Q: What does HSE06+SOC give for the junction between In<sub>0.0625</sub>Al<sub>0.8125</sub>Ga<sub>0.125</sub>N and AlN on AlN(0001)?
A: The conduction band offset (AlN relative to In<sub>0.0625</sub>Al<sub>0.8125</sub>Ga<sub>0.125</sub>N) is 0.656 eV, the computed band gap of In<sub>0.0625</sub>Al<sub>0.8125</sub>Ga<sub>0.125</sub>N is 4.742 eV and the computed band gap of AlN is 5.636 eV.

Q: What does HSE06+SOC give for the junction between Si<sub>0.53125</sub>Ge<sub>0.46875</sub> and Si<sub>0.15625</sub>Ge<sub>0.84375</sub> on Ge(001)?
A: The conduction band offset (Si<sub>0.15625</sub>Ge<sub>0.84375</sub> relative to Si<sub>0.53125</sub>Ge<sub>0.46875</sub>) is 0.402 eV, the valence band offset (Si<sub>0.53125</sub>Ge<sub>0.46875</sub> relative to Si<sub>0.15625</sub>Ge<sub>0.84375</sub>) is -0.204 eV, the computed band gap of Si<sub>0.53125</sub>Ge<sub>0.46875</sub> is 0.646 eV and the computed band gap of Si<sub>0.15625</sub>Ge<sub>0.84375</sub> is 0.844 eV.

Q: What does HSE06+SOC give for the junction between In<sub>0.875</sub>Al<sub>0.125</sub>P and In<sub>0.5</sub>Ga<sub>0.5</sub>As on InP(001)?
A: The conduction band offset (In<sub>0.5</sub>Ga<sub>0.5</sub>As relative to In<sub>0.875</sub>Al<sub>0.125</sub>P) is -0.458 eV, the valence band offset (In<sub>0.875</sub>Al<sub>0.125</sub>P relative to In<sub>0.5</sub>Ga<sub>0.5</sub>As) is -0.463 eV, the computed band gap of In<sub>0.875</sub>Al<sub>0.125</sub>P is 1.573 eV and the computed band gap of In<sub>0.5</sub>Ga<sub>0.5</sub>As is 0.652 eV.

Task: estimate the HSE06+SOC result for the junction between AlP<sub>0.6875</sub>Sb<sub>0.3125</sub> and GaAs<sub>0.8125</sub>P<sub>0.1875</sub> on GaAs(001).
Answer: conduction band offset (GaAs<sub>0.8125</sub>P<sub>0.1875</sub> relative to AlP<sub>0.6875</sub>Sb<sub>0.3125</sub>) 0.140 eV, valence band offset (AlP<sub>0.6875</sub>Sb<sub>0.3125</sub> relative to GaAs<sub>0.8125</sub>P<sub>0.1875</sub>) -0.105 eV, computed band gap of AlP<sub>0.6875</sub>Sb<sub>0.3125</sub> 1.424 eV and computed band gap of GaAs<sub>0.8125</sub>P<sub>0.1875</sub> 1.459 eV

Task: estimate the a dielectric-dependent hybrid+SOC result for Ba0.5Ca0.5Zr0.75Ti0.25O3/PbSnO3 on Ba0.5Ca0.5Zr0.75Ti0.25O3(001) (remark: this method failed a lab check: barrier for electrons).
Answer: conduction band offset (PbSnO<sub>3</sub> relative to Ba<sub>0.5</sub>Ca<sub>0.5</sub>Zr<sub>0.75</sub>Ti<sub>0.25</sub>O<sub>3</sub>) -0.618 eV

Q: What does a dielectric-dependent hybrid+SOC give for the junction between PbTiO<sub>3</sub> and PbHf<sub>0.25</sub>Ti<sub>0.75</sub>O<sub>3</sub> on PbTiO<sub>3</sub>(001) (remark: this method failed a lab check: barrier for electrons)?
A: The conduction band offset (PbHf<sub>0.25</sub>Ti<sub>0.75</sub>O<sub>3</sub> relative to PbTiO<sub>3</sub>) is 0.026 eV.

Task: estimate the HSE06+SOC result for the junction between GaAs<sub>0.875</sub>P<sub>0.125</sub> and Al<sub>0.4375</sub>Ga<sub>0.5625</sub>As on GaAs(001).
Answer: conduction band offset (Al<sub>0.4375</sub>Ga<sub>0.5625</sub>As relative to GaAs<sub>0.875</sub>P<sub>0.125</sub>) 0.294 eV, valence band offset (GaAs<sub>0.875</sub>P<sub>0.125</sub> relative to Al<sub>0.4375</sub>Ga<sub>0.5625</sub>As) 0.220 eV, computed band gap of GaAs<sub>0.875</sub>P<sub>0.125</sub> 1.401 eV and computed band gap of Al<sub>0.4375</sub>Ga<sub>0.5625</sub>As 1.916 eV